Simulation summary

* LiSr₅GdMg₅O₁₂ (space group No. 11): r2SCAN meta-GGA enthalpy of formation -2.9 eV per atom
* Zn₆Al₁₀B (space group No. 160): r2SCAN meta-GGA enthalpy of formation 0.1 eV per atom
* Pb12Ti11TcO35F (space group P1): r2SCAN meta-GGA enthalpy of formation -2.5 eV per atom
* BiSc₃Ge₁₂Se₁₈ (space group No. 148): r²SCAN+rVV10 enthalpy of formation -0.6 eV per atom
* KY₃H₄F₆ (space group No. 225): HSE06 hybrid DFT enthalpy of formation -2.7 eV per atom
* BeHfTe (space group P4/nmm): r2SCAN meta-GGA enthalpy of formation -0.1 eV per atom
* LiNb8O11 (space group P-3m1): r2SCAN meta-GGA enthalpy of formation -2.2 eV per atom
* Sc2AsP (space group R-3m): r2SCAN meta-GGA enthalpy of formation -1.6 eV per atom
* Ba₂Y₂O₅ (space group No. 46): r2SCAN meta-GGA enthalpy of formation -3.3 eV per atom
* Sc₇Hg₄B₁₂ (space group No. 164): r2SCAN meta-GGA enthalpy of formation -0.7 eV per atom
* Ca₃Pt₂ (space group No. 148): r2SCAN meta-GGA enthalpy of formation -0.9 eV per atom
* Hf₇TeO₁₆ (space group No. 4): r2SCAN meta-GGA enthalpy of formation -3.4 eV per atom
* NaLiCu4Sn2 (space group P-3m1): r²SCAN+rVV10 enthalpy of formation -0.1 eV per atom
* Ca₃YbLu₂Nb₂O₁₂ (space group No. 1): r2SCAN meta-GGA enthalpy of formation -3.4 eV per atom
* Ac₂NPo (space group No. 129): r2SCAN meta-GGA enthalpy of formation -1.4 eV per atom
* InSnBr₄ (space group No. 12): r2SCAN meta-GGA enthalpy of formation -0.8 eV per atom
* ordered Ta₇Te₃.₅Se₉.₅ (space group No. 146): r²SCAN+rVV10 enthalpy of formation -0.8 eV per atom
* Dy2NH2 (space group P-3m1): r²SCAN+rVV10 enthalpy of formation -1.3 eV per atom
* Y3Ni2RhSb3 (space group P3m1): r2SCAN meta-GGA enthalpy of formation -1.0 eV per atom
* InO (space group No. 139): r2SCAN meta-GGA enthalpy of formation -1.5 eV per atom
* Al2SnS4 (space group I4): r²SCAN+rVV10 enthalpy of formation -1.0 eV per atom
* Ni5Si4 (space group P21/m): r2SCAN meta-GGA enthalpy of formation -0.4 eV per atom
* TaW3TcO15 (space group P21): r2SCAN meta-GGA enthalpy of formation -2.2 eV per atom
* TlAg₇Bi₈F₃₂ (space group No. 123): r²SCAN0 enthalpy of formation -2.2 eV per atom
* Ba₉Bi₂Te₆ (space group No. 63): r²SCAN+rVV10 enthalpy of formation -1.8 eV per atom
* GdAg8Hg16Ga7S32 (space group P-42m): r2SCAN meta-GGA enthalpy of formation -0.5 eV per atom
* Rb₂TiO₃ (space group No. 63): r2SCAN meta-GGA enthalpy of formation -2.6 eV per atom
* Sc₄Hf₃TaN₈ (space group No. 166): r2SCAN meta-GGA enthalpy of formation -2.0 eV per atom
* KHf₃V₈O₂₄ (space group No. 1): HSE06 hybrid DFT enthalpy of formation -2.8 eV per atom
* La₂Te₃O₁₂ (space group No. 15): r2SCAN meta-GGA enthalpy of formation -1.9 eV per atom
* Mg₂PtGa (space group No. 194): r2SCAN meta-GGA enthalpy of formation -0.7 eV per atom
* LiCa5V3O9 (space group C2/m): HSE06 hybrid DFT enthalpy of formation -2.7 eV per atom